With rev-vdW-DF2//r2SCAN+rVV10, we obtain for the reaction Mo(MeCp)(CO)2(NO) → Mo(MeCp)(CO)(NO)* + CO* (Mo(MeCp)(CO)2(NO) = dicarbonyl(methylcyclopentadienyl)(nitrosyl)molybdenum) on bare W(110) (1.13 nm² cell) (remark: r2SCAN+rVV10 missed its lab check on barriers) an apparent activation energy relative to the separated reactants of -5.79 eV.

With transition-state theory on optB88-vdW//r2SCAN+rVV10, we obtain for the reaction Ru(tmm)(CO)3 → Ru(tmm)(CO)2* + CO (Ru(tmm)(CO)3 = tricarbonyl(trimethylenemethane)ruthenium) at a full inhibitor layer of acetylacetone (enol) (bound by Hacac + OH* → C5H7O2* + H2O; 3.3 per nm²) on amorphous HfO2 surface with an OH density of 6.7 nm⁻² (A = 1.19 nm², P = 10 Pa) (remark: not checked against measurements; from a constrained structure, not a true saddle; one patch of a glass that a learned potential made; the final products' energy is unknown; with estimated vibrations) a log10(r_net / s⁻¹) per site at 150 °C, competing reactions neglected of -41.5, a log10(r_net / s⁻¹) per site at 250 °C, competing reactions neglected of -33.7 and a log10(r_net / s⁻¹) per site at 350 °C, competing reactions neglected of -28.3.

With DFT (r2SCAN), we obtain for an O vacancy near the interface of amorphous HfO2 on amorphous InGaZn4O7 (2.9 Å into the amorphous InGaZn4O7 from interface 2, total charge +1, reaction: H in the O vacancy → the vacancy + H on a nearby anion) (remark: one path at one site in one model; an end point may not be fully relaxed; may include a change elsewhere in the stack; more than one step, with one saddle converged; only H's modes are counted; not checked against measurements) a ZPE correction to Ea,fwd with ordinary hydrogen (protium) of -0.069 eV, a ΔE_ZPE‡ (forward, D) of -0.049 eV, a ZPVE correction to the reverse reaction barrier with H of -0.162 eV, a ΔE_ZPE,rev (D) of -0.114 eV, a zero-point energy of the products minus that of the reactants, with hydrogen of 0.093 eV and a change in reaction energy due to zero-point energy, deuterated of 0.066 eV.

Calculations on Mo(CH3C(CH2)(CH3)N)((CH3)3CN)Cl2 adsorbed on Mo(110) precovered with 6.8 N per nm² (supercell area of 1.75 nm²) with optB88-vdW//rev-vdW-DF2 (remark: the same calculation in rev-vdW-DF2 missed its lab check on clean surfaces; the surface itself rearranges; the layer rearranges into a higher form than its reference, and a lower one may exist) yield a reaction energy of formation from solid molybdenum and the gases CH4, NH3, HCl and H2 of 1.93 eV and a ΔE_ads relative to the clean surface (positive = weaker adsorption) of 2.38 eV.

Calculations on a threefold-coordinated Si with two C and one N neighbours and an unpaired dangling bond, near the nitrided SiO2/4H-SiC(11-20) interface (0.6 Å into the 4H-SiC from interface 1, total charge 0, reaction: Si• + H2 → Si-H + H) with r2SCAN+rVV10 (remark: one path at one site in one model; a doubtful saddle; no saddle lies above both ends; the same calculation in HSE06 missed its lab check) yield an energy of the transition state with respect to the neutral dangling bond plus free H2 of 0.59 eV.

Calculations on the peroxide state of self-trapped holes (charge +2) in amorphous In-Ga oxide with cation ratio In:Ga = 3:1 (charge +2, as a peroxide ion, with O bonded to In at 2.26 Å, and O bonded to Ga at 1.89 Å, In at 2.12 Å) with DFT (r2SCAN) (remark: a learned potential made the glass) yield an O–O bond length of 1.488 Å, a highest defect-mode frequency in the harmonic, fixed-host approximation of 858 cm⁻¹ and an average Bader charge of those O atoms of -0.71 e.

With scalar-relativistic CCSD(T), we obtain for a pair of neutral K and Cr atoms in vacuum (lowest-lying state found, measured from the free-atom dissociation limit) (remark: not checked against measurements; less sure, as one determinant describes the pair poorly) an interatomic potential at 2 Å of 1.790 eV, an interatomic potential at 2.2 Å of 0.700 eV, an interatomic potential at 2.4 Å of 0.043 eV, an interatomic potential at 2.6 Å of -0.361 eV and an interatomic potential at 2.8 Å of -0.595 eV.

Calculations on the gas-phase reaction HfPh4 → HfPh3 + Ph with ωB97M(2)//PBE0-D3(BJ) (remark: not checked against measurements) yield a bond dissociation enthalpy (BDE) at 298 K of 389.6 kJ/mol.

Calculations on a three-Ga-backed N dangling-bond trap near the Al2SiO5-on-GaN(0001) interface (1.1 Å into the GaN from interface 2, the N face, (000-1), of GaN against Al2SiO5, total charge 0, reaction: N• + H2 → N-H + H) with RPBE (remark: one path at one site in one model; a doubtful saddle; no saddle lies above both ends; the released atom ends up bonded, not free; not checked against measurements) yield an energy of the transition state with respect to the neutral dangling bond plus free H2 of 1.17 eV.

With hybrid DFT (HSE06), we obtain for a vacancy of B next to a vacancy of N in BN (F-43m) (in its lowest form at each charge) (remark: it may have changed its form; not checked against measurements) a charge transition level ε(0/-1) relative to the VBM at -2% biaxial strain in the (001) plane, most favorable defect orientation of 1.665 eV.

With DFT (r2SCAN), we obtain for a Ga atom (neighbours O at 1.87, 1.88, 1.90 and 1.98 Å; nearest metal Zn at 3.05 Å) in non-crystalline In–Ga–Zn oxide with [In]:[Ga]:[Zn] = 4:1:1 (quenched structure 1, no defects) (remark: not checked against measurements; a learned potential made the glass) an initial-state Ga 1s core-level shift (CLS) from the mean Ga binding energy in the defect-free film of 0.36 eV.

Calculations on the reaction O-H* + NiCp2 → O-Ni(C5H5)* + CpH (first ligand exchange) on SiO2(101) surface (α-cristobalite) bearing 4.9 OH/nm² as single silanols (1.63 nm² supercell) with HSE06-D3(BJ)//r2SCAN+rVV10 (remark: not checked against measurements) yield an E_ads of the unreacted molecule (negative = bound) of -0.71 eV, a reaction energy from separated reactants to separated products of 0.42 eV, an E(separated products, best site found) − E(separated reactants) of 0.24 eV, a reaction energy to the adsorbed product state, referenced to the separated reactants, before desorption of -0.25 eV and a desorption energy of the gaseous product of 0.68 eV.

Calculations on monolayer MoS2 on a polar monolayer of CuInP2Se6 (2×2 on 1×1 cells, the polar layer strained to fit, the polar layer's dipole away from MoS2, which lies on its side without the Cu) with optB86b-vdW (remark: not checked against measurements) yield a VBM relative to the vacuum level above of -5.790 eV and a CBM energy referenced to the top-surface vacuum level of -4.749 eV.

With DFT (r2SCAN), we obtain for manganese diffusing by the vacancy mechanism in hexagonal tantalum disilicide (No. 180) (on the Ta sublattice, in a pair with one Ta vacancy) (remark: not checked against measurements; an upper bound; a lower path may be missing; activation energies built on it missed their lab check) an Em along [001] of 5.74 eV, an upper bound on the migration barrier for three-dimensional diffusion of 5.85 eV and a highest saddle-point energy for solute jumps, relative to the most stable solute–vacancy pair of 2.72 eV.

Calculations on the reaction Ru(acac)2(CO)2* → Ru(acac)(CO)2* + acac* on Ru/Si-terminated CsCl-type RuSi(110) (acac: acetylacetonate) with harmonic transition-state theory on rev-vdW-DF2 (remark: this method missed its lab check on barriers; DFT didn't follow the whole path) yield a 200 °C forward rate constant, log10(k/s⁻¹) of 5.0, a 300 °C forward rate constant, log10(k/s⁻¹) of 6.3, a 400 °C forward rate constant, log10(k/s⁻¹) of 7.3, a log10(k_rev/s⁻¹) at 300 °C, per site at unit coverages of -8.3 and a reactive sticking coefficient at 300 °C (log10) of -6.0.

With DFT-LDA, we obtain for polar orthorhombic (Pca21) ZrO2 with Al on 6.25% of the cation sites and compensating vacancies on 1.56% of the O sites (single-domain (001) epitaxial film at -1% in-plane biaxial strain, single Zr30Al2O63 SQS, 1 ∥ long axis, 3 ∥ polarization defined relative to the fluorite phase) (remark: not checked against measurements) a piezoelectric charge constant d33,f of a clamped film, perpendicular to the film plane of -2.65 pm/V.